Computed values

## ordered Ba0.25Sr0.5Ca0.25Se0.5S0.5 in P2/m
GGA-PBEsol results
polycrystalline P-wave velocity: 4.598 km/s
speed of sound (shear waves, polycrystal): 2.674 km/s
Θ_D (elastic): 288.9 K